Simulation summary

When FrNa2NbO4 (I-42m) is calculated with DFT (r2SCAN), the O quadrupolar coupling constant C_Q (absolute value) is 0.844 MHz and the highest ν_NQR(O) is 0.239 MHz.